[HISS] As_C at a C dangling-bond site backed by three Si atoms near the SiO2/4H-SiC{0001} interface, at a depth of 0.9 Å in 4H-SiC, measured from interface 2 between its C face (000-1) and SiO2 (remark: one site in one model; the same calculation in HSE06 missed its lab check): (+1/0) charge transition level above the VBM of 4H-SiC = 0.11 eV